DFT results

* Sr2Pd2Au2As2BiSb (Imma): rVV10 theoretical band gap 0.00 eV
* Mo3S3I (R-3), Br substituting for I, 1 in 4: r2SCAN+SOC density of states within about 0.4 eV of the Fermi level 0.566 states/eV per atom
* RuCo4Si5 (#65): DFT (PBEsol) density of states within about 0.4 eV of the Fermi level 0.622 states/eV per atom, spin polarisation near the Fermi level -13.39 %, largest spin moment on one atom 0.453 μB
* Nb8As3P5 (Cmm2), neutral P vacancy (site 1 of 3), 32-atom cell: hybrid DFT (HSE06) density of states within about 0.4 eV of the Fermi level 0.249 states/eV per atom
* HfPt4S4Se6 (#12), sheet, 2-layer slab: HSE06+D3(BJ) theoretical smallest direct gap 1.470 eV
* AgCu2PS4 (#31): MS2 theoretical widest gap near the Fermi level 1.526 eV, theoretical gap between filled and empty levels 1.526 eV
* HfVS4 (#164): OFR2 density of states within about 0.4 eV of the Fermi level 0.398 states/eV per atom, spin polarisation near the Fermi level 84.99 %, largest spin moment on one atom 1.189 μB
* baddeleyite-type TiO2 (010) (#14), thickness t = 9.7 Å: DFT (LDA) electron affinity 2.47 eV [measured: TiO2 (phase not stated): electron affinity = 4.1 eV]
* HfTi3Ge2Si6 (#5): DFT (PBEsol) density of states within about 0.4 eV of the Fermi level 0.350 states/eV per atom
* Cd3SSeTe (010) (#9), thickness t = 3.8 Å: DFT (PBEsol) ionization potential 5.56 eV
* Rb2TeAt6 (#87), neutral At on the Te site (At_Te), 36 atoms/cell: hybrid DFT (HSE06) theoretical gap between filled and empty levels 0.719 eV, net spin moment of the cell 1 μB, largest spin moment on one atom 0.303 μB
* Mg3ScZr2 (#12), neutral vacancy on the Mg sublattice (V_Mg) (next to 6 Mg, 4 Sc and 2 Zr), vs. pure elements, 36 atoms/cell: WC (remark: doubtful: it includes the strain energy of another functional's geometry) defect formation energy 1.77 eV